Computed values

| Compound | Case | Theory | Remark | Result |
|---|---|---|---|---|
| amorphous indium gallium zinc oxide with an atomic ratio of In:Ga:Zn = 1:3:2 | O atom (bonded to 1 In, 1 Ga and 1 Zn; 3.25 Å from the defect) at interstitial H (charge +1; as a hydroxyl; nearest metals Ga at 2.5 Å, Zn at 2.7 Å, In at 2.8 Å, Ga at 3.4 Å and Ga at 3.4 Å) | DFT (r2SCAN) | such values missed their lab check; a learned potential made the glass | quadrupole coupling C_Q of ¹⁷O 5.31 MHz; field-gradient asymmetry η 0.52 |
| amorphous InGaO_x (In/Ga = 1/1) | O atom (bonded to 4 In; 3.79 Å from the defect) at interstitial H (charge +1; as a hydroxyl; nearest metals Ga at 2.5 Å, Ga at 2.7 Å, In at 2.7 Å, In at 2.7 Å and Ga at 2.8 Å) | HSE06 on r2SCAN geometries | such values missed their lab check; a learned potential made the glass; the sign means little, as η is near 1 | quadrupole coupling C_Q of ¹⁷O 2.88 MHz |
| amorphous indium gallium zinc oxide with an atomic ratio of In:Ga:Zn = 2:1:3 | O atom (bonded to 2 In and 1 Ga; 3.24 Å from the defect) at an O vacancy holding one H (charge -1; as H on metal; the missing O was bonded to 1 In, 2 Ga and 1 Zn; nearest metals Ga at 1.3 Å, In at 1.7 Å, Zn at 2.7 Å, Ga at 3.1 Å and Zn at 3.3 Å) | HSE06 on r2SCAN geometries | such values missed their lab check; a learned potential made the glass; metals trap two of the electrons, and in HSE06 such forms are almost never as stable as charge +1 | quadrupole coupling C_Q of ¹⁷O 4.72 MHz |
| amorphous InGaZnO4 | O atom (bonded to 2 Ga and 1 Zn; 3.66 Å from the defect) at interstitial H (charge -1; as a hydroxyl; nearest metals Zn at 2.3 Å, In at 2.4 Å, Zn at 2.4 Å, Zn at 2.5 Å and Zn at 2.8 Å) | LAK on r2SCAN geometries | such values missed their lab check; a learned potential made the glass; it may ionize in a larger cell; metals trap two of the electrons, and in HSE06 such forms are almost never as stable as charge +1; includes a lasting rearrangement of the glass | quadrupole coupling C_Q of ¹⁷O 4.48 MHz |
| amorphous GaZnO_x (Ga/Zn = 5/1) | O atom (bonded to 3 Ga; 3.05 Å from the defect) (the lower in coupling of 2 such) at an O vacancy holding one H (charge +1; as H on metal; the missing O was bonded to 2 Ga and 2 Zn; nearest metals Ga at 1.9 Å, Zn at 2.0 Å, Zn at 2.3 Å, Ga at 2.4 Å and Ga at 3.2 Å) | DFT (r2SCAN) | such values missed their lab check; a learned potential made the glass; the sign means little, as η is near 1 | quadrupole coupling C_Q of ¹⁷O -5.44 MHz; field-gradient asymmetry η 0.98 |
| amorphous In-Ga oxide (In:Ga = 2:1) | O atom (bonded to 2 In and 1 Ga; 3.61 Å from the defect) at an O vacancy holding one H (charge +1; as H on metal; the missing O was bonded to 1 In and 2 Ga; nearest metals Ga at 2.1 Å, Ga at 2.5 Å, In at 3.1 Å, Ga at 3.2 Å and Ga at 3.6 Å) | LAK on r2SCAN geometries | such values missed their lab check; a learned potential made the glass | quadrupole coupling C_Q of ¹⁷O 5.55 MHz |
| amorphous indium gallium zinc oxide with an atomic ratio of In:Ga:Zn = 1:1:4 | O atom (bonded to 3 Zn; 3.14 Å from the defect) at an O vacancy holding two H (charge 0; as two H on metals; the missing O was bonded to 4 Zn; nearest metals Zn at 1.9 Å, Zn at 2.0 Å, Zn at 2.1 Å, Zn at 2.1 Å and Zn at 3.7 Å) | HSE06 on r2SCAN geometries | such values missed their lab check; a learned potential made the glass; includes a lasting rearrangement of the glass | quadrupole coupling C_Q of ¹⁷O 4.65 MHz |
| amorphous indium gallium zinc oxide with an atomic ratio of In:Ga:Zn = 3:1:1 | O atom (bonded to 1 In, 1 Ga and 1 Zn at 1.80 to 2.12 Å), defect-free, quenched sample 3 | r2SCAN with semicore states | such values missed their lab check; a learned potential made the glass | quadrupole coupling C_Q of ¹⁷O 4.42 MHz |